First-principles data

* RbN₂ (space group I4/mmm), fixed CsN₂ cell: DFT (PBEsol) min. optical phonon freq. at Γ (imag. as negative) 112.5 1/cm
* GaTe (gallium monotelluride), 2D sheet: PET-OMat-S+D3(BJ) (machine-learned potential) min. optical phonon freq. at Γ (imag. as negative) 41.20 1/cm
* Al₂Cu (space group P3̄m1), under biaxial strain of -2% in the (0001) plane: DFT (PBEsol) min. optical phonon freq. at Γ (imag. as negative) 155.8 1/cm
* In3Al3N5P (space group P3m1): PET-OMat-S (machine-learned potential) min. optical phonon freq. at Γ (imag. as negative) 47.32 1/cm
* NaHgAs (space group P4/nmm): DFT (PBEsol) min. optical phonon freq. at Γ (imag. as negative) -36.17 1/cm
* Al₆Sb₅Bi (space group P4̄m2): PET-OMAD-S (machine-learned potential) min. optical phonon freq. at Γ (imag. as negative) 40.29 1/cm
* In2CS (space group P3m1): DFT (PBEsol) min. optical phonon freq. at Γ (imag. as negative) 64.06 1/cm
* ordered Hf₀.₅Ti₀.₅S₂ (space group I4̄m2): PET-OMat-S (machine-learned potential) min. optical phonon freq. at Γ (imag. as negative) -146.1 1/cm
* Li₂TaSbO₆ (space group R3): DFT (LDA) min. optical phonon freq. at Γ (imag. as negative) 173.9 1/cm
* wurtzite zinc monosulfide (space group P6₃mc): DFT (PBE) min. optical phonon freq. at Γ (imag. as negative) 67.51 1/cm
* iron triantimonide skutterudite: DFT (PBE) min. optical phonon freq. at Γ (imag. as negative) 66.94 1/cm
* ordered GaP₀.₇₅As₀.₂₅ (space group Amm2): DFT (PBEsol) min. optical phonon freq. at Γ (imag. as negative) 65.73 1/cm
* MgAg (space group Cmcm): PET-MAD-S 1.6 (machine-learned potential) min. optical phonon freq. at Γ (imag. as negative) 53.33 1/cm
* 2H-copper aluminum dioxide (space group P6₃/mmc), -4.5% uniaxial strain parallel to [0001]: CHGNet 0.3.0 (machine-learned potential) min. optical phonon freq. at Γ (imag. as negative) -36.51 1/cm
* Be₃HgO₄ (space group I4̄2m): DFT (PBE) min. optical phonon freq. at Γ (imag. as negative) 142.1 1/cm
* CaCl₂ (calcium dichloride) (space group R3̄m): PBE+D3(BJ) min. optical phonon freq. at Γ (imag. as negative) 164.1 1/cm, orientationally averaged electronic relative permittivity εr,∞ 2.816, isotropically averaged refractive index n(λ → ∞) 1.678, birefringence n∥ − n⊥ relative to the optic axis -0.073; vs experimental value: CaCl2 (hydrophilite, Pnnm): refractive index = 1.605 (at 589 nm)
* NbZn₂ (space group Fd3̄m): DFT (PBE) min. optical phonon freq. at Γ (imag. as negative) 93.81 1/cm
* AgMo₃ (space group Pm3̄m): r²SCAN+rVV10 min. optical phonon freq. at Γ (imag. as negative) 162.0 1/cm
* SiGe (space group P63/mmc), +1.2% uniaxial strain along [11-20]: PET-OMat-S (machine-learned potential) min. optical phonon freq. at Γ (imag. as negative) 64.36 1/cm
* ZnO (space group F-43m), +5.4% shear strain between [001] and [110]: PBE+D4+U min. optical phonon freq. at Γ (imag. as negative) 392.2 1/cm
* ordered Sn₀.₅Ge₀.₅S (space group Cm): MACE-MPA-0 (machine-learned potential) min. optical phonon freq. at Γ (imag. as negative) 73.33 1/cm
* Li4SiCO6 (space group C2): MACE-MPA-0 (machine-learned potential) min. optical phonon freq. at Γ (imag. as negative) -146.7 1/cm
* monoclinic caustic soda, -1% uniaxial strain parallel to [100]: DFT (PBE) min. optical phonon freq. at Γ (imag. as negative) -166.2 1/cm, orientationally averaged electronic relative permittivity εr,∞ 2.337, isotropically averaged refractive index n(λ → ∞) 1.529; vs experimental value: unstrained NaOH (orthorhombic, Cmcm): refractive index = 1.47 (at 589 nm, middle principal value)
* ordered In₀.₅Al₀.₅P₀.₅Sb₀.₅ (space group R3m), fixed InAlAsSb cell: DFT (LDA) min. optical phonon freq. at Γ (imag. as negative) 55.80 1/cm
* ZnSiN2 (space group R3m): PET-OMat-S (machine-learned potential) min. optical phonon freq. at Γ (imag. as negative) 175.5 1/cm
* AlB₃N₄ (space group Pmm2), under an applied pressure of 1.5 GPa: PBE+D3(BJ) min. optical phonon freq. at Γ (imag. as negative) -227.4 1/cm
* antifluorite Li2Te (space group Fm-3m): PBE+D2 min. optical phonon freq. at Γ (imag. as negative) 339.4 1/cm, orientationally averaged electronic relative permittivity εr,∞ 5.016, isotropically averaged refractive index n(λ → ∞) 2.240, birefringence n∥ − n⊥ relative to the optic axis 0.000
* SrLuGaO₄ (space group I4mm): MACE-MPA-0 (machine-learned potential) min. optical phonon freq. at Γ (imag. as negative) -112.0 1/cm
* YIn₂AlN₄ (space group I4/mmm): DFT (PBE) min. optical phonon freq. at Γ (imag. as negative) -296.2 1/cm
* MgSnAs2 (space group Ima2): MACE-MPA-0 (machine-learned potential) min. optical phonon freq. at Γ (imag. as negative) -86.37 1/cm
* ordered Cs₀.₅Li₀.₅TaO₃ (space group Fm3̄m): SevenNet-l3i5 (machine-learned potential) min. optical phonon freq. at Γ (imag. as negative) -195.4 1/cm
* ordered Ge₀.₅Si₀.₅O₂ (space group Cmmm), +2% uniaxial strain parallel to [001]: rigid-ion Morse (force field) min. optical phonon freq. at Γ (imag. as negative) 117.4 1/cm